Computed values

## CoK2Te2 (No. 72)
PBEsol+U, of the electrons alone, at long wavelengths results
refractive index (RI): 2.381
birefringence δ: 0.537